Calculated properties

Formula	Space group	Case	Method	Result
RhNi3Pt	Cm, no. 8	-	PBEsol+DMFT	long-time d-shell moment in the paramagnet (maximum over sites) 0.291 Bohr magnetons; largest instantaneous d-shell magnetic moment 1.259 Bohr magnetons; QP mass enhancement 1.726
tau-manganese aluminum	-	Ge on the Al site, site fraction 1/16	PBEsol+DMFT	long-time d-shell moment in the paramagnet (maximum over sites) 2.535 Bohr magnetons; largest instantaneous d-shell magnetic moment 2.950 Bohr magnetons
Mn4Rh4CoIr3Si4	P-43m, no. 215	-	PBEsol+DMFT	long-time d-shell moment in the paramagnet (maximum over sites) 3.748 Bohr magnetons; largest instantaneous d-shell magnetic moment 3.873 Bohr magnetons
MnTe2	P-3m1	-	PBEsol+DMFT	long-time d-shell moment in the paramagnet (maximum over sites) 3.320 Bohr magnetons; largest instantaneous d-shell magnetic moment 3.515 Bohr magnetons